| crystal | space group | functional | remark | result |
|---|---|---|---|---|
| BiAsTe3 | #11 | r²SCAN with spin–orbit coupling | The undoped crystal's own electrons and holes change the coefficient by 10 μV/K or more up to 10¹⁸ per cm³ at 300 K, up to 10²⁰ at 600 K and up to 10²⁰ at 900 K, and the second set's often at heavier doping and lower temperature too. Those values, of which some even have their sign reversed, hang on the gap, and on giving electrons and holes the same relaxation time. r2SCAN usually makes a gap too narrow. HSE06 gives these bands a gap of 0.40 eV | intrinsic charge-carrier density (ni, 300 K) 1.8e+17 cm⁻³; intrinsic charge-carrier density (ni, 600 K) 9.3e+18 cm⁻³; intrinsic charge-carrier density (ni, 900 K) 4.6e+19 cm⁻³ |
| MgNaAs | #129 | r²SCAN with spin–orbit coupling | - | intrinsic charge-carrier density (ni, 900 K) 1.9e+15 cm⁻³ |
| ordered Hg0.5Zn0.5S | #8 | r²SCAN with spin–orbit coupling | The undoped crystal's own electrons and holes change the coefficient by 10 μV/K or more up to 10¹⁸ per cm³ at 900 K, and the second set's often at heavier doping and lower temperature too. Those values hang on the gap, and on giving electrons and holes the same relaxation time. r2SCAN usually makes a gap too narrow. HSE06 gives these bands a gap of 1.52 eV | intrinsic charge-carrier density (ni, 600 K) 3e+15 cm⁻³; intrinsic charge-carrier density (ni, 900 K) 1.2e+17 cm⁻³ |
| Ag6GeO8S | #141 | HSE06 with spin–orbit coupling | - | intrinsic charge-carrier density (ni, 600 K) 3.2e+16 cm⁻³; intrinsic charge-carrier density (ni, 900 K) 8.1e+17 cm⁻³ |
| RuNdAsO | #129 | r²SCAN with spin–orbit coupling | The undoped crystal's own electrons and holes change the coefficient by 10 μV/K or more up to 10²¹ per cm³ at 300 K, up to 10²¹ at 600 K and up to 10²¹ at 900 K, and the second set's often at heavier doping and lower temperature too. Those values hang on the overlap, and on giving electrons and holes the same relaxation time. r2SCAN can close a real gap. In the DFT code and without spin-orbit coupling, HSE06 gives these bands no gap | intrinsic charge-carrier density (ni, 300 K) 1.9e+21 cm⁻³; intrinsic charge-carrier density (ni, 600 K) 1.9e+21 cm⁻³; intrinsic charge-carrier density (ni, 900 K) 2e+21 cm⁻³ |
| VCu3Se2S2 | #35 | r²SCAN with spin–orbit coupling | The undoped crystal's own electrons and holes change the coefficient by 10 μV/K or more up to 10¹⁸ per cm³ at 900 K, and the second set's often at heavier doping and lower temperature too. Those values hang on the gap, and on giving electrons and holes the same relaxation time. r2SCAN usually makes a gap too narrow. HSE06 gives these bands a gap of 1.77 eV | intrinsic charge-carrier density (ni, 600 K) 1.4e+16 cm⁻³; intrinsic charge-carrier density (ni, 900 K) 9.2e+17 cm⁻³ |
| AlCuGeTe4 | #82 | r²SCAN with spin–orbit coupling | The undoped crystal's own electrons and holes change the coefficient by 10 μV/K or more up to 10¹⁸ per cm³ at 300 K, up to 10¹⁹ at 600 K and up to 10²⁰ at 900 K, and the second set's often at heavier doping and lower temperature too. Those values hang on the gap, and on giving electrons and holes the same relaxation time. r2SCAN usually makes a gap too narrow. HSE06 gives these bands a gap of 0.56 eV | intrinsic charge-carrier density (ni, 300 K) 2.5e+17 cm⁻³; intrinsic charge-carrier density (ni, 600 K) 4.5e+18 cm⁻³; intrinsic charge-carrier density (ni, 900 K) 1.8e+19 cm⁻³ |
| Zr2Pd2AlBi | I-42d | r²SCAN with spin–orbit coupling | The undoped crystal's own electrons and holes change the coefficient by 10 μV/K or more up to 10¹⁹ per cm³ at 600 K and up to 10²⁰ at 900 K, and the second set's often at heavier doping and lower temperature too. Those values, of which some even have their sign reversed, hang on the gap, and on giving electrons and holes the same relaxation time. HSE06 gives these bands a gap of 0.68 eV | intrinsic charge-carrier density (ni, 300 K) 7.7e+14 cm⁻³; intrinsic charge-carrier density (ni, 600 K) 7.7e+17 cm⁻³; intrinsic charge-carrier density (ni, 900 K) 1.1e+19 cm⁻³ |
| SnHgS | #63 | r²SCAN with spin–orbit coupling | The undoped crystal's own electrons and holes change the coefficient by 10 μV/K or more up to 10²⁰ per cm³ at 300 K, up to 10²⁰ at 600 K and up to 10²⁰ at 900 K, and the second set's often at heavier doping and lower temperature too. Those values, of which some even have their sign reversed, hang on the overlap, and on giving electrons and holes the same relaxation time. r2SCAN can close a real gap. HSE06 gives these bands no gap | intrinsic charge-carrier density (ni, 300 K) 1.3e+20 cm⁻³; intrinsic charge-carrier density (ni, 600 K) 1.6e+20 cm⁻³; intrinsic charge-carrier density (ni, 900 K) 2e+20 cm⁻³ |
| Ba4Te3Se | Cmmm | r²SCAN with spin–orbit coupling | - | intrinsic charge-carrier density (ni, 900 K) 1.8e+15 cm⁻³ |
| Ag2SiSe3 | #36 | r²SCAN with spin–orbit coupling | The undoped crystal's own electrons and holes change the coefficient by 10 μV/K or more up to 10¹⁸ per cm³ at 900 K, and the second set's often at heavier doping and lower temperature too. Those values hang on the gap, and on giving electrons and holes the same relaxation time. r2SCAN usually makes a gap too narrow. HSE06 gives these bands a gap of 1.47 eV | intrinsic charge-carrier density (ni, 600 K) 2.7e+15 cm⁻³; intrinsic charge-carrier density (ni, 900 K) 1.1e+17 cm⁻³ |
| orthorhombic inverse perovskite Ca3GeO | #62 | r²SCAN with spin–orbit coupling | The undoped crystal's own electrons and holes change the coefficient by 10 μV/K or more up to 10¹⁸ per cm³ at 600 K and up to 10¹⁹ at 900 K, and the second set's often at heavier doping and lower temperature too. Those values hang on the gap, and on giving electrons and holes the same relaxation time. r2SCAN usually makes a gap too narrow. HSE06 gives these bands a gap of 0.65 eV | intrinsic charge-carrier density (ni, 300 K) 2.4e+15 cm⁻³; intrinsic charge-carrier density (ni, 600 K) 3.9e+17 cm⁻³; intrinsic charge-carrier density (ni, 900 K) 3.1e+18 cm⁻³ |